DFT results

With DFT-PBEsol, we obtain for a neutral Sr vacancy in Sr2Au3Al4Sb (P-4m2) (30-atom cell) a D(E) averaged from about 0.4 eV below to about 0.4 eV above EF of 0.431 states/eV per atom. With DFT-PBEsol, we obtain for a C dopant on a B site in B2FeTa2 (P4/mbm) (1 in 12) a D(E) averaged from about 0.4 eV below to about 0.4 eV above EF of 0.436 states/eV per atom, a spin polarisation near the Fermi level of 33.11 %, a net spin magnetisation per cell of 10.46 μB and a maximum local spin moment of 1.688 μB. With hybrid DFT (HSE06), we obtain for neutral Nb on the Zr site in MoNbZr (Imma) (36-atom cell) a D(E) averaged from about 0.4 eV below to about 0.4 eV above EF of 0.876 states/eV per atom. With DFT (LDA), we obtain for a neutral Si vacancy defect (site 3 of 7) in CSi7Sn8 (P1) (32-atom cell) a D(E) averaged from about 0.4 eV below to about 0.4 eV above EF of 0.196 states/eV per atom. Calculations on a neutral Mg vacancy defect (next to 8 Ca and 6 Mg) in AlCa3Mg2 (P2/m) (48-atom cell) with hybrid DFT (HSE06) yield a D(E) averaged from about 0.4 eV below to about 0.4 eV above EF of 0.570 states/eV per atom. Calculations on HfScZr6 (Amm2) with r2SCAN+D3(BJ)-ATM yield a D(E) averaged from about 0.4 eV below to about 0.4 eV above EF of 0.858 states/eV per atom. With hybrid DFT (HSE06), we obtain for a neutral Se vacancy (site 4 of 8) in a sheet of Zr2TaSnSe8 (36-atom cell) a D(E) averaged from about 0.4 eV below to about 0.4 eV above EF of 0.152 states/eV per atom. Calculations on Ca5Y3S8 (R-3m) with SOGGA11 yield a D(E) averaged from about 0.4 eV below to about 0.4 eV above EF of 0.265 states/eV per atom. Calculations on Ti substituting for Nb in NbNiB (P-62m) (1 in 9) with DFT-PBEsol (remark: doubtful: the average over energy may be far from the value at the Fermi level itself, and can even change the other way) yield a D(E) averaged from about 0.4 eV below to about 0.4 eV above EF of 0.632 states/eV per atom. Calculations on Zr substituting for Ti in TiS (P-6m2) (1 in 18) with HSE12s yield a D(E) averaged from about 0.4 eV below to about 0.4 eV above EF of 0.132 states/eV per atom. With optB88-vdW, we obtain for Ni8Ta5 (R-3m) a D(E) averaged from about 0.4 eV below to about 0.4 eV above EF of 0.780 states/eV per atom. With DFT-PBEsol, we obtain for N substituting for C (site 1 of 3) in Zr6C5 (C2/m) (1 in 15) a D(E) averaged from about 0.4 eV below to about 0.4 eV above EF of 0.291 states/eV per atom. With optB86b-vdW, we obtain for La5Ru2Zn (Fmmm) a D(E) averaged from about 0.4 eV below to about 0.4 eV above EF of 0.973 states/eV per atom. Calculations on a Sc dopant on an In site in B1 InSe (12.5% Sc) with LAK (remark: doubtful: the k-mesh, or the interpolation on it, may be too coarse) yield a D(E) averaged from about 0.4 eV below to about 0.4 eV above EF of 0.394 states/eV per atom. Calculations on neutral Fe on the Ni site (site 3 of 3) in FeNi7 (P4/mmm) (32-atom cell) with r2SCAN+rVV10 yield a D(E) averaged from about 0.4 eV below to about 0.4 eV above EF of 0.860 states/eV per atom, a spin polarisation near the Fermi level of -67.18 %, a net spin magnetisation per cell of 34.36 μB and a maximum local spin moment of 3.168 μB. Calculations on Ca2Ir3Si (R-3m) with BEEF-vdW yield a D(E) averaged from about 0.4 eV below to about 0.4 eV above EF of 0.656 states/eV per atom. Calculations on a Zn dopant on a Ni site (4-fold site) in CuNi5Te8 (I-4m2) (1 in 10) with GAM yield a D(E) averaged from about 0.4 eV below to about 0.4 eV above EF of 0.668 states/eV per atom. Calculations on neutral Ni on the Cu site (site 3 of 3) in CoCu4Ni3 (Cmm2) (32-atom cell) with DFT (r2SCAN) yield a D(E) averaged from about 0.4 eV below to about 0.4 eV above EF of 0.857 states/eV per atom, a spin polarisation near the Fermi level of -60.76 % and a maximum local spin moment of 1.981 μB. Calculations on a Fe dopant on a Ni site in Cu5Ni4 (I4/mmm) (1 in 12) with BEEF-vdW yield a D(E) averaged from about 0.4 eV below to about 0.4 eV above EF of 0.912 states/eV per atom, a spin polarisation near the Fermi level of -27.65 %, a net spin magnetisation per cell of 5.294 μB and a maximum local spin moment of 2.859 μB. Calculations on a neutral Ni vacancy defect (site 3 of 3) in Al6CoCu2Ni3 (Amm2) (24-atom cell) with DFT-PBEsol yield a D(E) averaged from about 0.4 eV below to about 0.4 eV above EF of 0.408 states/eV per atom. Calculations on Pb substituting for Al (site 1 of 4) in Al (P31m) (1 in 54) with DFT (r2SCAN) (remark: doubtful) yield a D(E) averaged from about 0.4 eV below to about 0.4 eV above EF of 0.433 states/eV per atom. With PBEsol+U, we obtain for ZnGa5O8 (I-4m2) a D(E) averaged from about 0.4 eV below to about 0.4 eV above EF of 0.081 states/eV per atom. Calculations on a Se dopant on a Ge site in Cu2GeS3 (Imm2) (1 in 5) with DFT (r2SCAN) (remark: doubtful: the average over energy may be far from the value at the Fermi level itself, and can even change the other way) yield a D(E) averaged from about 0.4 eV below to about 0.4 eV above EF of 0.205 states/eV per atom. Calculations on Ta3Mo5 (Im-3m) with mBEEF yield a D(E) averaged from about 0.4 eV below to about 0.4 eV above EF of 0.571 states/eV per atom. With DFT (LDA), we obtain for Ag3S8Ti3 (R-3m) a D(E) averaged from about 0.4 eV below to about 0.4 eV above EF of 0.374 states/eV per atom. With r2SCAN+D3(BJ), we obtain for a Se dopant on a S site (site 2 of 4) in NbS4Te4W3 (Pm) (1 in 8) a D(E) averaged from about 0.4 eV below to about 0.4 eV above EF of 0.354 states/eV per atom. With DFT-PBEsol, we obtain for a Si dopant on a P site (4-fold site) in Ag2P4Sr3Zn2 (P-3m1) (1 in 16) a D(E) averaged from about 0.4 eV below to about 0.4 eV above EF of 0.095 states/eV per atom. Calculations on a Ga dopant on a Ge site (8-fold site) in Ge3La2Rh4Sc (C222) (1 in 9) with hybrid DFT (HSE06) yield a D(E) averaged from about 0.4 eV below to about 0.4 eV above EF of 0.447 states/eV per atom. Calculations on AlFeGe (P42/mmc) with DFT (r2SCAN) yield a D(E) averaged from about 0.4 eV below to about 0.4 eV above EF of 0.605 states/eV per atom. Calculations on Cd2Ge2Sr (I4/mmm) with DFT (LDA) yield a D(E) averaged from about 0.4 eV below to about 0.4 eV above EF of 0.354 states/eV per atom. Calculations on Ag substituting for Ta in Ta2N (P-31m) (1 in 18) with DFT (r2SCAN) yield a D(E) averaged from about 0.4 eV below to about 0.4 eV above EF of 0.330 states/eV per atom. Calculations on NiZn3Zr (P-1) with DFT (r2SCAN) yield a D(E) averaged from about 0.4 eV below to about 0.4 eV above EF of 0.522 states/eV per atom.